Task: estimate the hybrid DFT (HSE06) result for interstitial Si in Al8SbAs7 (F-43m) (an ordered alloy).
Answer: nearest-neighbor Si-Al distance (charge state +2) 2.64 Å and nearest-neighbor Si-As distance (charge state 0) 2.51 Å